First-principles data

At the HISS level, the C interstitial near the SiO2/4H-SiC(1-100) interface (1.0 Å into the amorphous SiO2 from interface 2, bonded to 1 C + 3 Si at charge +2, bonded to 1 C + 2 Si at charge -2) (remark: one site in one model; a metastable level in HSE06; its depth differs with its charge; the same calculation in HSE06 missed its lab check) shows a transition level above valence band of 4H-SiC (+2/+1) of 0.56 eV. According to HSE06, a Si dangling bond (backed by three Si) with Sb in place of the Si near the interface of Si2N2O on Si(001) (1.0 Å into the Si from interface 2) (remark: one site in one model) has a net spin moment (charge state 0) of 0.00 μB, a length of the Sb atom's shortest bond, to Si (charge state 0) of 2.582 Å and an intrinsic atomic orbital (IAO) charge of the Sb atom (charge state 0) of 0.08 e.